DFT results

Task: estimate the DFT-HSE06 result for W2GaC (P6_3/mmc, No. 194) (at 4.5 GPa).
Answer: theoretical bandgap 0.00 eV

Task: estimate the HLE17 result for MgNiP (P4/nmm, No. 129).
Answer: near-Fermi-level density of states (DOS, window half-width ≈ 0.2 eV) 0.503 states/eV per atom